We ran r2SCAN on CdAl4Sb4S (Cm) and found that its cell volume per atom is 28.5 Å³/atom. When InSbSe (Pm) is calculated with r2SCAN, the cell volume per atom is 35.0 Å³/atom.